| crystal | symmetry | method | lowest zone-centre optic mode frequency (negative when imaginary) [1/cm] |
|---|---|---|---|
| ZnHf2Si | #11 | PET-MAD-S 1.6 (machine-learned potential) | 83.34 |